amorphous In-Ga-O with In:Ga = 1:2, Ga atom (bonded to 4 O; to 5 O without the defect; 2.37 Å from the defect) at an O vacancy (charge 0; the missing O was bonded to 1 In and 2 Ga; nearest metals In at 1.6 Å, Ga at 1.7 Å, Ga at 2.4 Å, Ga at 3.2 Å and Ga at 3.7 Å) / DFT (r2SCAN) (remark: such values missed their lab check; a learned potential made the glass) / ⁷¹Ga quadrupolar coupling constant C_Q 30.4 MHz / EFG tensor asymmetry 0.24